DFT results

compound; space group; system; theory; remark; result; expt.
Co2Si3; P-3m1; (0001) surface, 4.6 Å film; PBEsol+SOC; doubtful: it includes the strain energy of another functional's geometry; surface energy 1.70 J/m2; -
orthorhombic AlScHg4Rb2Te8; P222, orthorhombic; -; DFT-PBEsol; -; mean electron mass 0.28 m_e; -
(10-10) hexagonal Bi2PdY6 surface; P-62m, hexagonal; 21.7 Å thick film; DFT (r2SCAN); -; density of states within about 0.2 eV of the Fermi level 1.159 states/eV per atom; -
orthorhombic Al3MgEu; F222, orthorhombic; -; DFT-PBEsol; -; bulk modulus 55 GPa; -
YNiAs; Cmcm; -; DFT-PBEsol; -; "density 6.973 g/cm³; mean distance to the nearest neighbour 2.540 Å; lattice constant a 4.002 Å; lattice constant b 6.945 Å; lattice constant c 7.626 Å; mean distance from Ni to its 12 nearest neighbours 3.046 Å"; -
Hf4ZrS8Te2; -; neutral S vacancy (site 2 of 4) in a sheet, 30-atom cell, from the pure elements; r2SCAN+SOC; doubtful: it includes the strain energy of another functional's geometry; defect formation energy 3.99 eV; -
hexagonal AlLaGe; P63/mmc, hexagonal; -; DFT (LDA); -; density of states within about 0.4 eV of the Fermi level 0.441 states/eV per atom; -
(110) tetragonal Pt3Ru surface; P4/mmm, tetragonal; 7.7 Å thick film; DFT (r2SCAN); -; "mean distance to the nearest neighbour 2.616 Å; distance between the film's outermost nuclei 5.784 Å; shortest distance between two atoms 2.536 Å"; -
tetragonal In2GeS; I-42d, tetragonal; -; PET-OMAD-S (machine-learned potential); -; "shear modulus (Hill average) 18.66 GPa; Young's modulus (Hill average) 49.48 GPa; elastic constant C11 60.85 GPa; elastic constant C12 41.02 GPa; elastic constant C13 39.08 GPa; elastic constant C33 66.16 GPa"; -
tetragonal Ta2ZrHfGe2; I4mm, tetragonal; -; hybrid DFT (HSE06); -; density of states within about 0.4 eV of the Fermi level 0.355 states/eV per atom; -
alpha-quartz SiO2; -; -; B1WC; -; "calculated widest gap near the Fermi level 7.557 eV; calculated gap between filled and empty levels 7.557 eV"; band gap 9.0 eV (quartz, approximate)
(11-20) hexagonal CoFe2Mn surface; P-6m2, hexagonal; 4.9 Å thick film; PBEsol+DMFT; -; "largest lasting moment of a d shell in the paramagnet 3.906 μB; largest instantaneous moment of a d shell 3.995 μB"; -
monoclinic VNi2PO7; Cm, monoclinic; neutral O vacancy (site 1 of 5), supercell of 33 atoms; r2SCAN+rVV10; doubtful; calculated widest gap near the Fermi level 0.538 eV; -
orthorhombic AuPt5Mg2; Pbam, orthorhombic; -; DFT (r2SCAN); -; "lattice constant a 5.591 Å; lattice constant b 11.19 Å; lattice constant c 3.960 Å"; -
SnSiGe2; Pmc21; (010) surface, 21.3 Å film, hydrogen-capped; hybrid DFT (HSE06); -; ionization energy 4.40 eV; -
tetragonal Ga4ZnIr; I4/mcm, tetragonal; neutral H at an interstitial site, vs. pure elements, 24 atoms/cell; hybrid DFT (HSE06); doubtful: it includes the strain energy of another functional's geometry; defect formation energy 0.29 eV; -
Pd3PtGe2; C2/c; -; DFT-PBEsol; doubtful: it relaxed to a cell whose proportions differ from the given one's by over 8%; volume 15.4 Å³/atom; -
HfTeH2; R3m; (11-20) surface, 8.9 Å film; MS0; -; calculated band gap 1.07 eV; -
trigonal FeZr6Sb2; P31m, trigonal; Hf-for-Zr substitution (14-fold site), site fraction 1/18; r2SCAN+SOC; -; density of states within about 0.4 eV of the Fermi level 0.903 states/eV per atom; -
(311) cubic GaRh3 surface; Pm-3m, cubic; 11.4 Å thick film; PET-OMat-S (machine-learned potential); -; surface energy 1.84 J/m2; -
TlO4Br; Pnma; (001) surface, 11.4 Å film; DFT-PBEsol; -; electron affinity 4.65 eV; -
monoclinic Y2OBr2; C2/m, monoclinic; -; HSE06+D3(BJ); -; calculated smallest direct gap 0.499 eV; -
monoclinic Cu2Au8Mn; C2/m, monoclinic; -; DFT (LDA); -; net moment 0.37 μB/atom; -
(10-10) hexagonal GaNi2Y surface; P63/mmc, hexagonal; 10.6 Å thick film; hybrid DFT (HSE06); doubtful; density of states within about 0.2 eV of the Fermi level 0.564 states/eV per atom; -